B33 ZrNi in Cmcm, (111) surface, no spin; DFT (r2SCAN); surface energy 1.82 J/m²